crystal	space group	case	theory	electronic density of states near the Fermi level (within about 0.2 eV) [states/eV per atom]
La5RuTe4	I4/m	(001) surface, 6.4 Å film	DFT-PBEsol	1.063